Computed values

Compound & Space group & Case & Method & Remark & Result & observed \\
\hline
ScV3O4Br4 & Fmm2 & - & r²SCAN+D3(BJ) & - & cell volume per atom 18.5 Å³/atom & - \\
tetragonal Au$_{2}$CuPS$_{4}$ & I$\bar{4}$, no. 82 & - & PET-OMAD-S (machine-learned potential) & without LO-TO splitting & highest optical phonon frequency at Γ 440 cm⁻¹ & - \\
SnPtS2Se2 & C2/m & -0.8% uniaxial strain along [001] & PET-MAD-S 1.6+D3(BJ) (machine-learned potential) & - & elastic strain energy 0.560 meV atom⁻¹; axial stress under uniaxial loading (tensile positive) -0.961 GPa & - \\
rhombohedral BeCd$_{4}$SSe$_{4}$ & R3m, no. 160 & - & PET-OMat-S (machine-learned potential) & - & cell volume per atom 26.6 Å³/atom & - \\
rhombohedral Ga$_{5}$Al$_{2}$P$_{4}$As$_{3}$ & R3m, no. 160 & - & PET-OMAD-S (machine-learned potential) & - & G$_{Hill}$ 40.93 GPa; Hill-averaged Young's modulus 103.5 GPa; C$_{11}$ 136.6 GPa; C$_{12}$ 46.53 GPa; C$_{13}$ 36.73 GPa; C$_{33}$ 145.7 GPa & - \\
rhombohedral LaCuGa$_{2}$ intermetallic & R$\bar{3}$m, no. 166 & - & HSE06 & - & Debye temperature from elastic constants 315.0 K & - \\
monoclinic InAl$_{2}$As$_{2}$Sb & Pm, no. 6 & - & PBEsol & - & transverse acoustic velocity v$_{T}$ in polycrystalline form 2.574 km s⁻¹; Debye temperature from elastic constants 287.0 K & - \\
orthorhombic Rb$_{2}$PdF$_{2}$Cl$_{2}$ & Pmm2, no. 25 & - & PBEsol & - & G$_{Hill}$ 9.09 GPa; Hill-averaged Young's modulus 22.96 GPa; Poisson's ratio ν$_{H}$ in the Hill approximation 0.262; aggregate compressional wave velocity V$_{P}$ 2.790 km s⁻¹; transverse acoustic velocity v$_{T}$ in polycrystalline form 1.583 km s⁻¹ & - \\
cubic TaNb$_{2}$Ru intermetallic & F$\bar{4}$3m, no. 216 & - & LDA & - & mean density of states in a window of roughly ±0.2 eV centred on E$_{F}$ 0.572 states/eV per atom; average Fermi velocity 5.240 10⁵ m/s & - \\
tetragonal Ta$_{2}$AuAl intermetallic & P4/mmm, no. 123 & - & PET-OMat-S (machine-learned potential) & - & bulk modulus B 168 GPa & - \\
Ga5P2As2Sb & R3m & on the lattice of In5P2As2Sb & PBEsol & - & minimum optical phonon frequency ω$_{min}$ at the Γ point (imaginary modes negative) 40.38 cm⁻¹ & - \\
Rh2O3(II)-type In$_{2}$O$_{3}$ & - & +1.5% biaxial strain parallel to (010) & LDA & - & calculated energy band gap 0.83 eV & unstrained In2O3 (cubic bixbyite, Ia-3): optical gap 3.75 eV \\
Ag4TeSe5 & I4/m & - & HSE06 & - & mean density of states in a window of roughly ±0.2 eV centred on E$_{F}$ 0.439 states/eV per atom & - \\
hexagonal TiNbAl intermetallic & P6$_{3}$/mmc, no. 194 & - & HSEsol & - & mean density of states in a window of roughly ±0.2 eV centred on E$_{F}$ 0.283 states/eV per atom & - \\
trigonal In$_{4}$Ga$_{2}$Sb$_{5}$As & P3m1, no. 156 & - & PBEsol & - & E$_{f}$ -0.09 eV per atom & - \\
tetragonal PdPtAgAl intermetallic & I4/mmm, no. 139 & - & PBEsol & - & minimum optical phonon frequency ω$_{min}$ at the Γ point (imaginary modes negative) 87.56 cm⁻¹ & - \\